Calculated properties

[r²SCAN] Rh2Co in R-3m: formation energy per atom = 0.0 eV per atom
[r²SCAN] Ti2Hf2ScAuSrBa5O18 in Imm2: formation energy per atom = -3.1 eV per atom
[r²SCAN] Al2FeMn in P4/mmm, non-spin-polarized: formation energy per atom = 0.1 eV per atom
[r²SCAN] CoHf2SrP4 in C2/m: formation energy per atom = -1.1 eV per atom
[r²SCAN] Fe2NbHf3 in Fd-3m: formation energy per atom = -0.1 eV per atom
[r2SCAN+U] RuFeNi2O6 in R3: formation energy per atom = -1.3 eV per atom
[r2SCAN+rVV10] InScSb2 in Pm, non-spin-polarized: formation energy per atom = -0.6 eV per atom
[r²SCAN] Co3Ge in P4/mmm: formation energy per atom = 0.0 eV per atom
[r2SCAN+rVV10] Pt3TiSb5 in P1: formation energy per atom = -0.5 eV per atom
[r2SCAN+rVV10] Ni4AlPSe4 in P3m1: formation energy per atom = -0.5 eV per atom
[r²SCAN] AlCo5Ca3Si6 in Pmm2: formation energy per atom = -0.5 eV per atom
[r2SCAN+rVV10] C3N in C2/m: formation energy per atom = 0.2 eV per atom